monoclinic thallium gallium diselenide
functional: r²SCAN+rVV10
formation enthalpy: -0.67 eV atom⁻¹

AuCu8 (I4/mmm)
functional: DFT-r2SCAN
formation enthalpy: -0.01 eV atom⁻¹

CuLa2NSi (P21/m)
functional: DFT-r2SCAN
formation enthalpy: -0.92 eV atom⁻¹

La2Sc3Sn4 (P21/c)
functional: DFT-r2SCAN
formation enthalpy: -0.87 eV atom⁻¹

CsCdCmTe3 (Cmcm)
functional: r²SCAN+rVV10
formation enthalpy: -1.25 eV atom⁻¹

Cu4La2SnZn (P-3m1)
functional: DFT-r2SCAN
formation enthalpy: -0.30 eV atom⁻¹

La5Zn3 (P4/mmm)
functional: DFT-r2SCAN
formation enthalpy: -0.26 eV atom⁻¹

CdGa2O6Si (C2/c)
functional: DFT-r2SCAN
formation enthalpy: -2.15 eV atom⁻¹

Ca2Mg (I4/mmm)
functional: DFT-r2SCAN
formation enthalpy: -0.05 eV atom⁻¹

Pd2PtSn (F-43m)
functional: DFT-r2SCAN
formation enthalpy: -0.42 eV atom⁻¹

AtBr2K3 (P-3m1)
functional: r²SCAN+rVV10
formation enthalpy: -1.81 eV atom⁻¹

BaLaSb2Se6 (P21/c)
functional: r²SCAN+rVV10
formation enthalpy: -1.28 eV atom⁻¹

La4FeGe (P-1)
functional: DFT-r2SCAN
formation enthalpy: -0.27 eV atom⁻¹

CoNbTe2 (P21/c)
functional: r²SCAN+rVV10
formation enthalpy: -0.37 eV atom⁻¹

HgTm (Pm-3m)
functional: DFT-r2SCAN
formation enthalpy: -0.58 eV atom⁻¹

KS4ScSi (P21)
functional: DFT-r2SCAN
formation enthalpy: -1.51 eV atom⁻¹